Calculated properties

At the r2SCAN level, Rh₃Te₈ [R3̄] shows a density of 8.02 g cm⁻³, an E_compound − E_competing phases of -10 meV per atom, a cohesive energy of 3.53 eV per atom and a total DOS at the Fermi energy of 0.29 per eV per atom. According to HSE06, BaCaCu [Cmcm] has a calculated band gap of 0.00 eV. At the LDA level, Zr4CuP [P4/mcc] (compare: mixture) shows a volume V calculated within the local density approximation (LDA) of 17.77 Å³ per atom and an E_f (LDA) of -0.628 eV per atom. At the r²SCAN+U+rVV10 level, CrOCl [Pmmn] shows a shear modulus of 36 GPa and an E of 87 GPa.